First-principles data

r2SCAN predicts that Ga₂ZnMg₆ [C2/m] has an interband ε2 (3 eV) of 5.9 and an interband ε2 (5 eV) of 1.2.

r2SCAN gives Ga₃NiSr₂ [Pmm2] an interband ε2 (3 eV) of 6.9 and an interband ε2 (5 eV) of 5.3.

r2SCAN gives GaZn₁₄Mg [Amm2] an interband ε2 (0.5 eV) of 82, an interband ε2 (0.75 eV) of 43, an interband ε2 (1 eV) of 50, an interband ε2 (1.25 eV) of 52, an interband ε2 (1.5 eV) of 62 and an interband ε2 (2 eV) of 44.

r2SCAN gives ScZnAlSn [Pmmm] an interband ε2 (3 eV) of 15 and an interband ε2 (5 eV) of 10.

r2SCAN predicts that Eu₂O₆S [C2/c] has an interband ε2 (0.5 eV) of 3.6, an interband ε2 (0.75 eV) of 4.2, an interband ε2 (1 eV) of 2.2, an interband ε2 (1.25 eV) of 0.85, an interband ε2 (1.5 eV) of 0.69 and an interband ε2 (2 eV) of 1.0.

r2SCAN predicts that Y2Al2SnSi [Amm2] has an interband ε2 (0.5 eV) of 30, an interband ε2 (0.75 eV) of 34, an interband ε2 (1 eV) of 32, an interband ε2 (1.25 eV) of 26, an interband ε2 (1.5 eV) of 24 and an interband ε2 (2 eV) of 22.

r2SCAN gives Al₄Au₃La [P4/mmm] an interband ε2 (0.5 eV) of 60, an interband ε2 (0.75 eV) of 32, an interband ε2 (1 eV) of 26, an interband ε2 (1.25 eV) of 24, an interband ε2 (1.5 eV) of 14 and an interband ε2 (2 eV) of 9.1.

r2SCAN predicts that ZnRh₄B₃ [Pmmm] has an interband ε2 (3 eV) of 12 and an interband ε2 (5 eV) of 9.7.

r2SCAN predicts that AlGa₄In₃Sr₂ [P-4m2] has an interband ε2 (3 eV) of 19 and an interband ε2 (5 eV) of 4.2.

r2SCAN predicts that BaIr2In2 [I4/mmm] has an interband ε2 (0.5 eV) of 54, an interband ε2 (0.75 eV) of 23, an interband ε2 (1 eV) of 13, an interband ε2 (1.25 eV) of 17, an interband ε2 (1.5 eV) of 18 and an interband ε2 (2 eV) of 20.

r2SCAN predicts that ordered MnGa₀.₅Al₀.₅ [P4/mmm] has an interband ε2 (0.5 eV) of 51, an interband ε2 (0.75 eV) of 45, an interband ε2 (1 eV) of 38, an interband ε2 (1.25 eV) of 29, an interband ε2 (1.5 eV) of 21 and an interband ε2 (2 eV) of 16.

r2SCAN gives AlAu₄Ba₂Ge₃ [P-4m2] an interband ε2 (0.5 eV) of 42, an interband ε2 (0.75 eV) of 38, an interband ε2 (1 eV) of 24, an interband ε2 (1.25 eV) of 19, an interband ε2 (1.5 eV) of 18 and an interband ε2 (2 eV) of 15.